Calculations on MgHfZnCd (I4/mmm) with PBEsol yield a N(E) within ~0.4 eV of E$_{F}$ of 0.397 states/eV per atom and a relative energy vs. Pmmm ordering of -21.46 meV per atom. Calculations on MgNi2Te3 (P6322) (+1.6% biaxial strain in the (0001) plane, other dimensions held) with WC yield a N(E) within ~0.4 eV of E$_{F}$ of 0.676 states/eV per atom. With rev-vdW-DF2, we obtain for Mo3ReS6Te2 (Cm, #8) (pressure: 6 GPa) a N(E) within ~0.4 eV of E$_{F}$ of 0.256 states/eV per atom. Calculations on CrRh (Amm2) with PBEsol yield a N(E) within ~0.4 eV of E$_{F}$ of 0.961 states/eV per atom, an isotropic shear modulus μ (Hill approximation) of 116.4 GPa, a Hill-averaged Young's modulus of 307.1 GPa, a ν (Hill average) of 0.319, a v$_{L}$ (polycrystal) of 6.521 km s⁻¹ and a transverse wave speed c$_{T}$ in a polycrystalline solid of 3.360 km s⁻¹. With PBEsol+SOC, we obtain for Ta$_{2}$Cr$_{2}$AlC$_{3}$ (P6$_{3}$/mmc) a N(E) within ~0.4 eV of E$_{F}$ of 0.515 states/eV per atom, a maximum site-projected spin moment of 0.704 Bohr magnetons and a maximum absolute m$_{orb}$ over all atomic sites of 0.003 Bohr magnetons. Calculations on Pt3In2 (P63/mmc) (+5.4% shear strain between [0001] and [11-20]) with OFR2 yield a N(E) within ~0.4 eV of E$_{F}$ of 0.233 states/eV per atom. Calculations on Nb$_{4}$Ti$_{4}$Ru$_{4}$Al$_{3}$Ga (P$\bar{4}$3m) with PBEsol yield a N(E) within ~0.4 eV of E$_{F}$ of 1.025 states/eV per atom, a spin polarization ratio near the Fermi energy of 29.12 % and a maximum site-projected spin moment of 0.737 Bohr magnetons. Calculations on NbMn$_{2}$Ga (Fm$\bar{3}$m) (antiferromagnetic order between adjacent (110) planes) with PBEsol yield a N(E) within ~0.4 eV of E$_{F}$ of 0.877 states/eV per atom, a maximum site-projected spin moment of 1.269 Bohr magnetons and an E − E$_{FM}$ (FM-initialized reference) of 40.47 meV per Mn atom. With PBEsol, we obtain for Nb$_{6}$Fe$_{7}$ (R$\bar{3}$m) (external pressure of 8 GPa) a N(E) within ~0.4 eV of E$_{F}$ of 1.195 states/eV per atom, a spin polarization ratio near the Fermi energy of -7.51 % and a maximum site-projected spin moment of 1.068 Bohr magnetons. Calculations on Ti$_{2}$CN (P3m1) with LDA yield a N(E) within ~0.4 eV of E$_{F}$ of 0.367 states/eV per atom. Calculations on ZrCrSi4C6 (Pmm2) (-3% uniaxial strain along [001]) with SCAN yield a N(E) within ~0.4 eV of E$_{F}$ of 0.129 states/eV per atom, a spin polarization ratio near the Fermi energy of 61.29 % and a maximum site-projected spin moment of 2.081 Bohr magnetons. With SOGGA, we obtain for HfZrC$_{2}$ (P6$_{3}$/mmc) a N(E) within ~0.4 eV of E$_{F}$ of 0.178 states/eV per atom. Calculations on Ti2FeIr2PdZnGa (I2_12_12_1) with r²SCAN yield a N(E) within ~0.4 eV of E$_{F}$ of 0.374 states/eV per atom, a spin polarization ratio near the Fermi energy of -3.38 % and a maximum site-projected spin moment of 1.337 Bohr magnetons. Calculations on PtPd$_{2}$Cu$_{9}$ (P4/mmm) with r²SCAN-L yield a N(E) within ~0.4 eV of E$_{F}$ of 0.408 states/eV per atom. Calculations on Cd$_{4}$Cu$_{2}$S$_{5}$O (C2/m) (fixed Ca$_{4}$Cu$_{2}$S$_{5}$O cell) with PBEsol yield a N(E) within ~0.4 eV of E$_{F}$ of 0.233 states/eV per atom. With r²SCAN, we obtain for Zr$_{3}$Sn (I$\bar{4}$) a N(E) within ~0.4 eV of E$_{F}$ of 0.970 states/eV per atom.